Simulation summary

trigonal NbMoSSe3 in P3m1 / LDA / average volume per atom: 19.4 Å3/atom